Calculated properties

At the PBE level, ordered Ge0.5Si0.5O2 (space group I-4m2) (keeping the ZrSiO4 lattice) shows an electron effective mass of 0.22 mₑ.

At the LDA level, CoSe (space group P63/mmc) (remark: doubtful) shows a largest local magnetic moment (spin contribution) of 0.000 μ_B.

According to PBE+D3(BJ), In2NP (space group P-6m2) has a mean magnitude of the group velocity on the Fermi surface of 2.268 10⁵ m/s.

At the PBE level, PdNiGe (space group P3m1) shows a cell volume per atom of 14.2 Å3/atom.

At the PBEsol level, WMo (space group R-3m) (at 6 GPa) shows a density of electronic states g(E) within roughly 0.2 eV on either side of the Fermi level of 0.749 states/eV per atom and a mean magnitude of the group velocity on the Fermi surface of 6.925 10⁵ m/s.

According to PBEsol, rock-salt lead(II) selenide ([110] axis strained uniaxially by +1.6%) has an elastic strain energy of 1.257 meV per atom and a uniaxial stress σ (positive in tension) of 0.905 GPa.

At the r2SCAN level, FeNi2Sn3 (space group Cmmm) (remark: doubtful: it includes the strain energy of another functional's geometry) shows an enthalpy of formation of 0.00 eV per atom.

According to rev-vdW-DF2, MgSn3O4 (space group P4mm) (at 1 GPa) has a hole effective mass (harmonic mean over directions) of 1.051 mₑ.